First-principles data

At the PBEsol level, Co2FePd3 [Pmm2, orthorhombic] shows a net moment of 1.27 μB per atom. According to BEEF-vdW, CuPt4Ni3 [I4/mmm] has a net moment of 0.44 μB per atom. According to HSE12, MgMnSe2 [P-4m2] (+2% biaxial strain in the (001) plane) has a net moment of 1.25 μB per atom. At the LDA level, VSn2S5Se [P3m1] shows a net moment of 0.11 μB per atom. At the r2SCAN level, AlCoIr [F-43m, cubic] shows a net moment of 0.79 μB per atom. At the PBEsol level, C4H24Cl2N8NiO8S4 [P-1, triclinic] shows a net moment of 0.04 μB per atom. At the TM level, Ag2Mn2NiO6 [R3, rhombohedral] shows a net moment of 0.18 μB per atom. According to LDA, manganese monogermanide [P2_13, cubic] has a net moment of 0.86 μB per atom. As measured, it has a saturation moment per atom of 0.95 μB (B20, in a saturating field, 5 K, approximate; field-induced technical saturation above about 13 T, helimagnet, magnetization curves). At the MS-PBEl level, Fe5Sc4Zr [P4/mmm, tetragonal] shows a net moment of 0.62 μB per atom. According to HSE06, F6NiPd [R-3, rhombohedral] (parallel (FM) spin order) has a net moment of 0.25 μB per atom. In experiments on F6NiPd (LiSbF6 type, R-3), the saturation moment per atom is 0.177 μB (4.2 K, magnetization vs 1/H). At the PBEsol level, O6TaTi2 [P312, trigonal] shows a net moment of 0.08 μB per atom. At the PBEsol level, Cr2MnO6Sn [R3, rhombohedral] shows a net moment of 0.10 μB per atom. At the r2SCAN level, CoNi2Pt2Rh [P1, triclinic] (using the RhCoNi2Ag2 cell parameters) (remark: doubtful: it relaxed to a cell whose proportions differ from the given one's by over 8%) shows a net moment of 0.94 μB per atom. At the PBEsol level, VPSe [Immm] (+0.75% biaxial strain in the (001) plane) shows a net moment of 0.10 μB per atom. At the PBEsol level, Co2FeHf3 [P4/mmm, tetragonal] (remark: doubtful) shows a net moment of 0.22 μB per atom. According to optPBE-vdW, Al3Co2Mo3 [Pmm2, orthorhombic] has a net moment of 0.05 μB per atom. According to r2SCAN, Fe6GaGe [P-6m2] (-2% biaxial strain in the (0001) plane) has a net moment of 1.83 μB per atom. According to PBEsol, Mn2C [Pnnm] (spins 90° spiral) has a net moment of 0.00 μB per atom. At the r2SCAN-L level, Co2Pt [P-3m1, trigonal] (+2% biaxial strain in (0001), no Poisson relaxation) shows a net moment of 1.30 μB per atom. At the HISS level, Co3MoNi2Pt2 [P-4m2, tetragonal] (at p = 4 GPa) shows a net moment of 0.76 μB per atom. According to WC, Al2CrMnRh4 [P4/mmm, tetragonal] has a net moment of 0.88 μB per atom. At the SOGGA level, Al3Fe2Pt [P4/mmm, tetragonal] (-1% strain applied along the [100] axis) shows a net moment of 0.09 μB per atom. At the HSE06 level, ordered PuSe0.25S0.75 [Pm-3m, cubic] (+2.4% biaxial strain in (001), no Poisson relaxation) shows a net moment of 2.93 μB per atom. At the HSE06 level, Co4NNi4 [I4/mmm, tetragonal] (+3.6% strain applied along the [001] axis) shows a net moment of 1.21 μB per atom.